crystal	space group	system	theory	remark	result	experimental value
Sc3NiGa2Al3	P31m	Cd substituting for Ga, 1 in 6	GGA-PBEsol	-	density of states within about 0.4 eV of the Fermi energy 0.376 states/eV per atom	-
(001)-oriented NaCl-type scandium arsenide surface	-	film thickness 8.1 Å	HSE	-	work function 4.05 eV	-
Na2CdSnCl6	R3	selenium substituting for chlorine (site 1 of 2), 1 in every 24 substituted	DFT-LDA	doubtful: it includes the strain energy of another functional's geometry	substitutional energy 2.98 eV	-
A15 V3Au	Pm-3n	Sb substituting for Au, 12.5% Sb	r²SCAN	-	density of states within about 0.4 eV of the Fermi energy 1.244 states/eV per atom	-
InGa3N2As2	Cmm2	tin substituting for indium, 1 in every 4 substituted	HSE	-	density of states within about 0.4 eV of the Fermi energy 0.071 states/eV per atom	-
lanthanum chromite	R-3c	-	vdW-DF2	-	computed largest energy gap near the Fermi level 1.681 eV; computed energy separation between the highest filled and lowest empty states 1.681 eV	LaCrO3 (Pnma): band gap = 3.21 eV (powder)
MoCo2Al	P4/mmm	-	HISS	-	density of states within about 0.2 eV of the Fermi energy 0.218 states/eV per atom; ⟨v_F⟩ 8.246 10⁵ m/s	-
TiIr2Cu	P4/mmm	-	r²SCAN	-	lattice parameter along the a axis 3.908 angstrom; lattice constant c 3.587 angstrom	-
(110)-oriented Sc2NiAl surface	P4/mmm	film thickness 6.8 Å	r²SCAN	-	work function 3.89 eV	-
(010)-oriented CrRh2 surface	Cmcm	film thickness 6.8 Å	DFT-LDA	-	γ_surf 3.40 J/m2	-
Pt3Ag2	R-3m	(10-11) surface, 9.6 Å film	r²SCAN	-	avg. NN distance r_NN 2.715 angstrom; film thickness (nucleus to nucleus) 8.999 angstrom; shortest interatomic distance 2.648 angstrom	-
Pb5SnSe6	P-3m1	-	HSE	-	computed largest energy gap near the Fermi level 0.613 eV; computed energy separation between the highest filled and lowest empty states 0.613 eV	-
TiMn2S6	C2/m	freestanding sheet, N = 2 layers	TM	-	density of states within about 0.2 eV of the Fermi energy 0.113 states/eV per atom; spin polarization near E_F -28.64 %; maximum local spin moment 2.873 μ_B	-
V3RuRh4	Amm2	neutral vacant vanadium site (site 1 of 3), 32 atoms per supercell	GGA-PBEsol	-	density of states within about 0.4 eV of the Fermi energy 1.034 states/eV per atom; spin polarization near E_F -0.11 %; net spin magnetic moment per cell 0.928 μ_B; maximum local spin moment 0.317 μ_B	-
Pb3Sn2S3Se2	Cm	I substituting for Se (next to 6 Pb), 1 in 6	LAK	doubtful: it includes the strain energy of another functional's geometry	substitutional energy 0.28 eV	-
(101)-oriented Sc3Ru2Al surface	P4/mmm	film thickness 9.2 Å	HSE	doubtful: it includes the strain energy of another functional's geometry	γ_surf 2.11 J/m2	-
Pt2NiPdAu2Ga2	P4mm	-	PET-OMat-S (machine-learned potential)	-	energy relative to the composition-weighted average of PtPdAuGa and PtNiAuGa in their P4mm forms 16.53 meV/atom	-
La2Cu3Ge	Fmmm	neutral vacant lanthanum site (next to 8 Cu and 4 Ge), 36-atom cell, chemical potentials of the pure elements	DFT-LDA	doubtful: it includes the strain energy of another functional's geometry	ΔE_f 3.96 eV	-
Li3Tl	Fm-3m	neutral vacant lithium site (next to 4 Li and 4 Tl), 32 atoms per supercell	BLYP	-	density of states within about 0.4 eV of the Fermi energy 0.405 states/eV per atom	-
(001)-oriented Ti2Ga surface	Cmcm	film thickness 9.1 Å	r²SCAN	-	avg. NN distance r_NN 2.718 angstrom; film thickness (nucleus to nucleus) 7.030 angstrom; shortest interatomic distance 2.675 angstrom	-
(010)-oriented LaBrI2 surface	P2_1/m	film thickness 11.4 Å	HSE	-	computed minimum vertical band gap 3.457 eV	-
(10-10)-oriented beta-strontium cyanamide surface	-	film thickness 4.6 Å	HSE	-	ionization potential (IP) 5.04 eV	-
Mn4Pt2CuAg	C222	-	r²SCAN	not the ground state	volume 15.0 Å³/atom	-
(001)-oriented RhNbO4 surface	P2/c	film thickness 7.7 Å	HISS	-	computed bandgap energy 2.57 eV	-
In4NAs3	Amm2	neutral vacant arsenic site (site 2 of 2), 32 atoms per supercell	r²SCAN	-	mean outward displacement of first-shell atoms from the defect site -0.285 angstrom; maximum host-atom displacement 0.574 angstrom	-
TiPdSi	Pnma	Pt substituting for Pd, 1 in 8	HSE	-	computed energy separation between the highest filled and lowest empty states 0.022 eV	-
CdZnSe2	C2	-	r²SCAN	-	lattice parameter along the a axis 5.882 angstrom; lattice constant b 17.77 angstrom; lattice constant c 5.885 angstrom	-
(100)-oriented B19′ NiTi surface	-	film thickness 8.4 Å	MGGAC	-	work function 3.17 eV	-
UO2Br	Cmcm	-	rev-vdW-DF2+U	-	maximum local spin moment 1.078 μ_B	-
epsilon-indium monoselenide	-	tin substituting for selenium (site 1 of 2), 1 in every 16 substituted	r2SCAN+rVV10	doubtful: the moment doesn't fit the electron count, so bands are partly filled on this k-mesh	net spin magnetic moment per cell 1.778 μ_B; maximum local spin moment 0.435 μ_B	-
(10-10)-oriented Cu11Al surface	P-62m	film thickness 7.6 Å	SevenNet-0 (machine-learned potential)	-	γ_surf 1.52 J/m2	-
Pt2CuZn	I4/mmm	-	PET-MAD-S 1.6 (machine-learned potential)	-	modulus of rigidity (Hill average) 63.15 GPa; Young's modulus (Voigt–Reuss–Hill average) 170.3 GPa; c11 267.7 GPa; c12 135.6 GPa; c13 168.9 GPa; c33 208.8 GPa	-